Calculated properties

According to optB88-vdW//r2SCAN+rVV10, RuO4 adsorbed on a full inhibitor layer of (dimethylamino)trimethylsilane (bound by SiMe3(NMe2) + H* → SiC3H9* + C2H7N; 0.7 per nm²) on methylated amorphous SiO₂ as a model for SiOCH, with 2.8 Si–CH₃ nm⁻² and 1.4 OH nm⁻² (1.45 nm² surface unit cell) (remark: not checked against measurements; one patch of a glass that a learned potential made; the slab may have a lower form) has a molecular ΔE_ads (negative for binding) of -0.70 eV.